| formula | symmetry | case | method | electron affinity χ [eV] |
|---|---|---|---|---|
| tetragonal CdZn2SeTe2(100) slab | I-4m2, no. 119 | 10.7 Å film | r2SCAN+D4 | 3.69 |